Within r2SCAN+SOC, holes in β-SrSi2 (space group I41/amd, no. 141) (remark: The undoped crystal's own electrons and holes change the coefficient by 10 μV/K or more up to 10²¹ per cm³ at 300 K, up to 10²¹ at 600 K and up to 10²¹ at 900 K, and the second set's often at heavier doping and lower temperature too. Those values, of which some even have their sign reversed, hang on the overlap, and on giving electrons and holes the same relaxation time. r2SCAN can close a real gap. HSE06 gives these bands no gap) is found to have a maximum S²σ/τ at room temperature of 0.020 ×10¹⁰ W/(m K² s).

Holes in ErHCl (space group R-3m, no. 166) was studied in hybrid DFT (HSE06), where its maximum S²σ/τ at room temperature equals 0.29 ×10¹⁰ W/(m K² s), its maximum S²σ/τ at 600 K equals 0.83 ×10¹⁰ W/(m K² s) and its maximum S²σ/τ at 900 K equals 1.4 ×10¹⁰ W/(m K² s).

Electrons in Bi2(SeO3)2(SeO4) (space group C2/c, no. 15) was studied in HSE06+SOC, where its maximum S²σ/τ at room temperature equals 4.6 ×10¹⁰ W/(m K² s), its maximum S²σ/τ at 600 K equals 5.7 ×10¹⁰ W/(m K² s) and its maximum S²σ/τ at 900 K equals 7.4 ×10¹⁰ W/(m K² s).

Within HSE06+SOC, electrons in Li2B10H10 (space group P6422, no. 181) is found to have a maximum S²σ/τ at room temperature of 5.5 ×10¹⁰ W/(m K² s), a maximum S²σ/τ at 600 K of 5.8 ×10¹⁰ W/(m K² s) and a maximum S²σ/τ at 900 K of 5.5 ×10¹⁰ W/(m K² s).

Within r2SCAN+SOC, electrons in Ge2SiS6 (space group Ibam) is found to have a maximum S²σ/τ at room temperature of 13 ×10¹⁰ W/(m K² s), a maximum S²σ/τ at 600 K of 25 ×10¹⁰ W/(m K² s) and a maximum S²σ/τ at 900 K of 37 ×10¹⁰ W/(m K² s).

Electrons in SrAg2GeSe2S2 (space group C2) was studied in HSE06+SOC, where its maximum S²σ/τ at room temperature equals 4.8 ×10¹⁰ W/(m K² s), its maximum S²σ/τ at 600 K equals 18 ×10¹⁰ W/(m K² s) and its maximum S²σ/τ at 900 K equals 30 ×10¹⁰ W/(m K² s).

Within r2SCAN+SOC, holes in Bi4Ta2O11 (space group P-1, no. 2) (remark: The holes are so heavy that they may hop rather than move in bands, which the calculation assumes) is found to have a maximum S²σ/τ at room temperature of 7.7 ×10¹⁰ W/(m K² s), a maximum S²σ/τ at 600 K of 10 ×10¹⁰ W/(m K² s) and a maximum S²σ/τ at 900 K of 11 ×10¹⁰ W/(m K² s).

Electrons in MgCdTe2 (space group Cm, no. 8) was studied in r2SCAN+SOC, where its maximum S²σ/τ at room temperature equals 1.6 ×10¹⁰ W/(m K² s), its maximum S²σ/τ at 600 K equals 4.3 ×10¹⁰ W/(m K² s) and its maximum S²σ/τ at 900 K equals 11 ×10¹⁰ W/(m K² s).

Within r2SCAN+SOC, holes in Zn3SeS2 (space group Cc, no. 9) is found to have a maximum power factor per unit relaxation time (PF/τ) for Seebeck magnitudes ≥ 100 μV/K at room temperature of 11 ×10¹⁰ W/(m K² s).

Electrons in YPSe2S2 (space group P-1) was studied in r2SCAN+SOC, where its maximum S²σ/τ at room temperature equals 8.7 ×10¹⁰ W/(m K² s), its maximum S²σ/τ at 600 K equals 19 ×10¹⁰ W/(m K² s) and its maximum S²σ/τ at 900 K equals 28 ×10¹⁰ W/(m K² s).

Holes in Sr2Ca2As2O (space group I4/mmm, no. 139) was studied in r2SCAN+SOC, where its maximum S²σ/τ at room temperature equals 6.9 ×10¹⁰ W/(m K² s), its maximum S²σ/τ at 600 K equals 18 ×10¹⁰ W/(m K² s) and its maximum S²σ/τ at 900 K equals 31 ×10¹⁰ W/(m K² s).

Within r2SCAN+SOC, holes in Cs2SrV4O12 (space group P4/mmm, no. 123) is found to have a maximum S²σ/τ at room temperature of 6.9 ×10¹⁰ W/(m K² s), a maximum S²σ/τ at 600 K of 15 ×10¹⁰ W/(m K² s) and a maximum S²σ/τ at 900 K of 23 ×10¹⁰ W/(m K² s).

Holes in CsOH (space group Pnma, no. 62) was studied in HSE06+SOC, where its maximum S²σ/τ at room temperature equals 34 ×10¹⁰ W/(m K² s), its maximum S²σ/τ at 600 K equals 44 ×10¹⁰ W/(m K² s) and its maximum S²σ/τ at 900 K equals 44 ×10¹⁰ W/(m K² s).

Holes in MgAlO(PO4) (space group P21/c, no. 14) was studied in HSE06+SOC (remark: The holes are so heavy that they may hop rather than move in bands, which the calculation assumes), where its maximum S²σ/τ at room temperature equals 9.2 ×10¹⁰ W/(m K² s), its maximum S²σ/τ at 600 K equals 12 ×10¹⁰ W/(m K² s) and its maximum S²σ/τ at 900 K equals 13 ×10¹⁰ W/(m K² s).

Holes in SrCa4Se5 (space group C2/m, no. 12) was studied in r2SCAN+SOC, where its maximum S²σ/τ at room temperature equals 5.8 ×10¹⁰ W/(m K² s), its maximum S²σ/τ at 600 K equals 15 ×10¹⁰ W/(m K² s) and its maximum S²σ/τ at 900 K equals 27 ×10¹⁰ W/(m K² s).

Within r2SCAN+SOC, electrons in AuSiAs (space group C2, no. 5) (remark: The undoped crystal's own electrons and holes change the coefficient by 10 μV/K or more up to 10¹⁸ per cm³ at 600 K and up to 10¹⁹ at 900 K, and the second set's often at heavier doping and lower temperature too. Those values hang on the gap, and on giving electrons and holes the same relaxation time. r2SCAN usually makes a gap too narrow. HSE06 gives these bands a gap of 0.78 eV) is found to have a maximum S²σ/τ at room temperature of 21 ×10¹⁰ W/(m K² s), a maximum S²σ/τ at 600 K of 54 ×10¹⁰ W/(m K² s) and a maximum S²σ/τ at 900 K of 89 ×10¹⁰ W/(m K² s).